DFT results

With DFT-r2SCAN, we obtain for Ti3MoN4 (space group R-3m) (+3% biaxial strain in the (0001) plane) a cell parameter a of 3.085 Å, a lattice parameter c of 29.08 Å, a crystallographic density D_x of 6.145 g/cm3, a mean nearest-neighbour (NN) spacing of 2.141 Å, a shortest Ti nearest-neighbour distance of 2.124 Å and a maximum distance from Ti to its first-shell neighbors of 2.155 Å.

With DFT-HSE06, we obtain for rhombohedral potassium scandium indium bromide (KScIn2Br6) (space group R3) (ordering with R3 symmetry, 60% of pairs unlike) a cell parameter a of 7.967 Å, a lattice parameter c of 20.41 Å, a crystallographic density D_x of 3.521 g/cm3 and a mean nearest-neighbour (NN) spacing of 2.851 Å.